| Crystal | Space group | Method | Remark | Formation energy referenced to the P3m1 phases of AlGaN2 and AlInN2 [meV/atom] |
|---|---|---|---|---|
| aluminum indium gallium nitride Al4InGa3N8 | Cm | HSE06 hybrid DFT | doubtful: it includes the strain energy of another functional's geometry | 10.45 |